{"formula": "intermetallic NiRu3Pt3", "sg": "Pnma", "xc": "DFT-r2SCAN", "shear modulus [GPa]": 105, "Young's modulus [GPa]": 280}
{"formula": "As4Ge3Mn17", "sg": "P4mm", "xc": "DFT-r2SCAN", "shear modulus [GPa]": 39, "Young's modulus [GPa]": 96}
{"formula": "Nb2S4Sb3", "sg": "P-1", "xc": "r²SCAN+D4", "shear modulus [GPa]": 20, "Young's modulus [GPa]": 51}
{"formula": "KGaAl4O2N4", "sg": "I-4m2", "xc": "r²SCAN+rVV10", "shear modulus [GPa]": 71, "Young's modulus [GPa]": 182}
{"formula": "BeSnAsP", "sg": "I212121", "xc": "r²SCAN+rVV10", "shear modulus [GPa]": 51, "Young's modulus [GPa]": 124}
{"formula": "CN3Ti6", "sg": "P21/m", "xc": "DFT-r2SCAN", "shear modulus [GPa]": 121, "Young's modulus [GPa]": 306}
{"formula": "CsBeScSe3 (cesium beryllium scandium selenide)", "sg": "Cmcm", "xc": "DFT-r2SCAN", "shear modulus [GPa]": 21, "Young's modulus [GPa]": 51}
{"formula": "C3Lu2N6", "sg": "R-3c", "xc": "DFT-r2SCAN", "shear modulus [GPa]": 27, "Young's modulus [GPa]": 72}